Computed values

NbTi2SiC4 [No. 156]; N12; near-Fermi-level density of states (DOS, window half-width ≈ 0.2 eV) 0.435 states/eV per atom
Mo5Cr [No. 12], +1% uniaxial strain along [010], other dimensions held; r²SCAN; near-Fermi-level density of states (DOS, window half-width ≈ 0.2 eV) 0.585 states/eV per atom; strain energy per atom 2.086 meV atom⁻¹; uniaxial stress (tension positive) 4.738 GPa